Simulation summary

The neutral germanium vacancy (site 3 of 5) in Ge5Si2C (P3m1) (vs. pure elements, 32 atoms/cell) was studied in rev-vdW-DF2, where its E_f equals 2.38 eV.
Within PET-OMat-S (machine-learned potential), a neutral Sb-on-In antisite (next to 4 Sb) in In3AsSb2 (P3m1) (24-atom cell, from the pure elements) is found to have an E_f of 1.09 eV.